Calculated properties

Within r2SCAN, the (11-20) surface of C40 TaSi2 (P6422) is found to have a work function of 4.29 eV. Experimentally, TaSi2 (P6222) has a work function of 4.71 eV (298 K). The (101) surface of Hf4MnOs2Ir (P4/mmm) (no spin) was studied in r2SCAN, where its work function equals 3.78 eV. The (10-12) face of La2Th3Ge3C (P6_3/mcm, #193) was studied in r2SCAN, where its work function equals 3.01 eV. The (109) face of YNi3P3 (I4/mmm, #139) (NSP calculation) was studied in PBEsol, where its work function equals 4.29 eV. The (001) surface of Y2PtSi6 (Cmce) was studied in r2SCAN, where its work function equals 4.88 eV. The (100) surface of Nb4Fe5Ni2Si (C2/m) was studied in r2SCAN, where its work function equals 4.29 eV. Within r2SCAN, the (100) face of Fe5Ga2Si (I4/mmm, #139) is found to have a work function of 4.56 eV. Within r2SCAN, the (103) face of Fe2Co (I4/mmm, #139) is found to have a work function of 4.91 eV. Within r2SCAN, the (10-14) surface of Ti3Co4Be7Si (R-3m) is found to have a work function of 4.14 eV. Within r2SCAN, the (001) face of FeNi7N (Pmma, #51) is found to have a work function of 4.90 eV. Within r2SCAN, the (11-20) face of Rh2CuGa4 (R-3m, #166) is found to have a work function of 4.73 eV. The (10-10) face of Hf2S (P6_3/mmc, #194) was studied in r2SCAN+rVV10, where its work function equals 4.13 eV. Within r2SCAN, the (001) face of Ti2MnAl (Pmma, #51) (NSP calculation) is found to have a work function of 4.62 eV. The (201) face of B20 RhSi was studied in r2SCAN, where its work function equals 4.88 eV. Within r2SCAN, the (02-21) face of Ta3Au (R-3m, #166) is found to have a work function of 4.57 eV. The (0001) surface of In8Bi (P-31m) was studied in r2SCAN+rVV10, where its work function equals 3.92 eV.